Q: What does r2SCAN+rVV10 give for a cubic LaSb(100)/α-Al(100) stack?
A: The work of separation is 1.07 J m⁻², the shortest interatomic distance across the interface is 2.84 Å and the contact potential difference Φ(LaSb) − Φ(Al) is -0.549 eV.

Q: What does r2SCAN+rVV10 with HSE06 band edges give for a bilayer with Mg(OH)2 on top of MoSeTe (remark: this method failed a lab check: barrier for holes)?
A: The E_v(MoSeTe) - E_v(Mg(OH)2) is 0.736 eV.

Task: estimate the HSE06+SOC result for a GaP0.9375Sb0.0625/GaP heterostructure, strained to GaP (001).
Answer: E_c(GaP) - E_c(GaP0.9375Sb0.0625) 0.0527 eV, E_v(GaP0.9375Sb0.0625) - E_v(GaP) 0.274 eV, calculated band gap of GaP0.9375Sb0.0625 1.89 eV and calculated band gap of GaP 2.22 eV

Q: What does r2SCAN+rVV10 with HSE06 band edges give for orthorhombic V3B4(001) deposited on cubic CaF2(110) (remark: this method failed a lab check: a barrier's change between two metals on one substrate)?
A: The Schottky barrier height for electrons is 1.93 eV and the Schottky barrier height for holes is 7.56 eV.

Q: What does r2SCAN+rVV10 give for a cubic CdF2(111)/tetragonal AgGaS2(110) stack?
A: The work of separation is 0.533 J m⁻², the shortest interatomic distance across the interface is 1.84 Å and the interface dipole potential step ΔV is -0.312 eV.

Task: estimate the r2SCAN+rVV10 result for a tetragonal Bi2OS2(001)/cubic SnTe(100) stack.
Answer: work of separation 0.390 J m⁻², shortest interatomic distance across the interface 3.11 Å and interface dipole potential step ΔV -0.114 eV

Task: estimate the r2SCAN+rVV10 with HSE06 band edges result for P63mc CdS(10-10) on I4122 CdAs2(100).
Answer: E_v(CdS) - E_v(CdAs2) -1.87 eV and E_c(CdS) - E_c(CdAs2) -0.587 eV

Task: estimate the r2SCAN+rVV10 with HSE06 band edges result for a thortveitite-type In2Si2O7(010)/tetragonal Sr4P2O(001) junction.
Answer: E_v(In2Si2O7) - E_v(Sr4P2O) -3.45 eV and E_c(In2Si2O7) - E_c(Sr4P2O) -0.573 eV

Q: What does r2SCAN+rVV10 with HSE06 band edges give for Pca21 HfO2(210) on P63mc ZnO(11-20), fit 2?
A: The E_v(HfO2) - E_v(ZnO) is -0.737 eV and the E_c(HfO2) - E_c(ZnO) is 2.78 eV.
When the interface of ZnO with HfO2 is measured, the conduction band offset is 2.29 eV (HfO2's edge is the higher).

Q: What does a dielectric-dependent hybrid+SOC give for a β-Al0.25In0.25Ga1.5O3/β-Al0.75In0.5Ga0.75O3 heterostructure, strained to β-Ga2O3 (010)?
A: The E_c(β-Al0.75In0.5Ga0.75O3) - E_c(β-Al0.25In0.25Ga1.5O3) is -0.0353 eV, the calculated band gap of β-Al0.25In0.25Ga1.5O3 is 5.02 eV and the calculated band gap of β-Al0.75In0.5Ga0.75O3 is 4.96 eV.

Q: What does r2SCAN+rVV10 with HSE06 band edges give for a tetragonal PbClF(001)/orthorhombic Ag5SbS4(010) junction?
A: The E_v(PbClF) - E_v(Ag5SbS4) is -1.78 eV and the E_c(PbClF) - E_c(Ag5SbS4) is 1.03 eV.

Task: estimate the r2SCAN+rVV10 result for a rhombohedral Ba2PCl(10-14)/hexagonal BaNiO3(11-20) stack, lattice match 2.
Answer: work of separation 1.37 J m⁻², shortest interatomic distance across the interface 1.61 Å and interface dipole potential step ΔV -1.27 eV

Task: estimate the r2SCAN+rVV10 result for an antifluorite Li2O(111)/rhombohedral Ga2O3(0001) stack.
Answer: work of separation 1.65 J m⁻², shortest interatomic distance across the interface 1.89 Å and interface dipole potential step ΔV -1.89 eV

Q: What does r2SCAN+rVV10 with HSE06 band edges give for an orthorhombic MgGeN2(100)/orthorhombic KCuO2(010) junction, lattice match 3?
A: The E_v(MgGeN2) - E_v(KCuO2) is -0.257 eV and the E_c(MgGeN2) - E_c(KCuO2) is 0.966 eV.

Task: estimate the r2SCAN+rVV10 result for a β-BaCu4S3(010)/tetragonal CuGaS2(110) stack.
Answer: work of separation 0.615 J m⁻², shortest interatomic distance across the interface 2.43 Å and interface dipole potential step ΔV -2.35 eV

Task: estimate the r2SCAN+rVV10 with HSE06 band edges result for α-Al(110) deposited on rhombohedral CaGa2As2(11-20) (remark: this method failed a lab check: a barrier's change between two metals on one substrate).
Answer: Schottky barrier height for electrons 0.759 eV and Schottky barrier height for holes -0.356 eV

Q: What does r2SCAN+rVV10 give for Ga2GeSe (space group I-42d)?
A: The cell volume per atom is 23 A^3/atom.

Task: estimate the r2SCAN+rVV10 result for a MAX-phase Ti2AlN(0001)/hexagonal Ru(10-11) stack, lattice match 3.
Answer: work of separation 6.45 J m⁻², shortest interatomic distance across the interface 2.40 Å and contact potential difference Φ(Ti2AlN) − Φ(Ru) -0.172 eV

Q: What does r2SCAN+rVV10 with HSE06 band edges give for a hexagonal MoS2(0001)/PbFCl-type CaHBr(001) junction?
A: The E_v(MoS2) - E_v(CaHBr) is 1.72 eV and the E_c(MoS2) - E_c(CaHBr) is -1.98 eV.

Q: What does r2SCAN+rVV10 with HSE06 band edges give for a cubic K2SiF6(111)/cubic BaF2(111) junction?
A: The E_v(K2SiF6) - E_v(BaF2) is -1.16 eV and the E_c(K2SiF6) - E_c(BaF2) is 0.209 eV.

Task: estimate the r²SCAN result for BiRu on amorphous HfO2 (remark: a learned potential made the glass).
Answer: vacuum work function of the electrode cleaved from the insulator 4.02 eV and unrelaxed W_sep 0.154 J m⁻²

Task: estimate the r2SCAN+rVV10 result for a tetragonal CdZnTe2(100) [zincblende (110)]/monoclinic ZrSe3(001) stack.
Answer: work of separation 0.214 J m⁻², shortest interatomic distance across the interface 3.55 Å and interface dipole potential step ΔV 0.127 eV

Q: What does r2SCAN with HSE06 band edges give for Pt deposited on AlAs(001) (remark: this method failed a lab check: a barrier's change between two contacts on one III–V crystal; this method failed a lab check: a barrier's change between two nitrides or other such compounds on Si or Ge)?
A: The Schottky barrier height for electrons is 1.04 eV and the Schottky barrier height for holes is 0.954 eV.
In experiments on Pt on AlAs, the Schottky barrier for electrons is 1 eV (300 K, n-type, highest reported value).

Task: estimate the HSE06 result for CaGa4O7 (space group C2/c).
Answer: calculated energy band gap 4.5 eV

Q: What does r2SCAN+rVV10 with HSE06 band edges give for a scheelite-type ZrGeO4(001)/tetragonal AgYTe2(001) junction?
A: The E_v(ZrGeO4) - E_v(AgYTe2) is -3.98 eV and the E_c(ZrGeO4) - E_c(AgYTe2) is 0.400 eV.

Task: estimate the r2SCAN+rVV10 with HSE06 band edges result for a tetragonal KrF2(101)/orthorhombic BaSiO3(001) junction.
Answer: E_v(KrF2) - E_v(BaSiO3) -1.91 eV and E_c(KrF2) - E_c(BaSiO3) -3.72 eV

Q: What does r2SCAN+rVV10 with HSE06 band edges give for cubic PtSn2(111) deposited on trigonal ThCu2P2(0001) (remark: this method failed a lab check: a barrier's change between two metals on one substrate)?
A: The Schottky barrier height for electrons is 0.0490 eV and the Schottky barrier height for holes is 0.300 eV.

Task: estimate the r2SCAN+rVV10 with HSE06 band edges result for an InSe(0001) [P-6m2]/Ruddlesden-Popper Ba2ZrS4(001) junction.
Answer: E_v(InSe) - E_v(Ba2ZrS4) -0.428 eV and E_c(InSe) - E_c(Ba2ZrS4) -0.689 eV

Q: What does HSE06+SOC give for In0.6875Ga0.3125As/In0.6875Al0.125Ga0.1875As on In0.625Al0.375As(001)?
A: The E_c(In0.6875Al0.125Ga0.1875As) - E_c(In0.6875Ga0.3125As) is 0.160 eV, the E_v(In0.6875Ga0.3125As) - E_v(In0.6875Al0.125Ga0.1875As) is 0.0703 eV, the calculated band gap of In0.6875Ga0.3125As is 0.464 eV and the calculated band gap of In0.6875Al0.125Ga0.1875As is 0.694 eV.

Task: estimate the r²SCAN result for CuHf/a-Al2O3 (remark: a learned potential made the glass).
Answer: vacuum work function of the electrode cleaved from the insulator 3.64 eV and unrelaxed W_sep 2.78 J m⁻²

Q: What does r2SCAN+rVV10 with HSE06 band edges give for a NaCl-type LuN(100)/monoclinic BiVO4(010) junction?
A: The E_v(LuN) - E_v(BiVO4) is 2.88 eV and the E_c(LuN) - E_c(BiVO4) is 0.804 eV.

Task: estimate the r²SCAN result for ZrTa3C4 (space group Pm-3m).
Answer: G-modulus 223 GPa and E 540 GPa